[LDA] face-centered cubic Sb (remark: doubtful): mean Fermi velocity = 14.08 10⁵ m/s
[PET-OMat-S (machine-learned potential)] ordered Hf0.5Zr0.5 (space group No. 187): bulk modulus = 97 GPa